Calculated properties

transition-state theory on r²SCAN+rVV10 predicts that the reaction tBuCOOH → C5H10O2(CH3)* (in which the surface's Si-C bond parts, with what it took from the surface in brackets; tBuCOOH = pivalic acid) on methylated amorphous SiO2 with 2.8 Si-CH3/nm² and 1.4 OH/nm² (model of SiOCH) (lateral cell area 1.45 nm², under 10 Pa of gas) (remark: this method missed its lab check on sticking probabilities; one patch of a glass that a learned potential made; the slab may have a lower form; with estimated vibrations) has a log10 A (s⁻¹), reaction from the adsorbed state, 250 °C of 12.1 and a log k (base 10, k in s⁻¹) for the surface reaction from the adsorbed state at 250 °C of -18.9.